First-principles data

ordered Sr0.5Ca0.5Au (space group Amm2) / PET-OMat-S (machine-learned potential) / lowest Γ-point phonon frequency excluding acoustic modes (imaginary reported as negative) 55.32 cm⁻¹
SrCaCdAsSb (space group Cmc21) / PBEsol (remark: doubtful) / static dielectric constant 18
MoCu2Al (space group P4mm) / MACE-MPA-0 (machine-learned potential) / B0 169 GPa
SrSnBr6 (space group Fm-3m) / PBEsol / calculated band gap 0.8 eV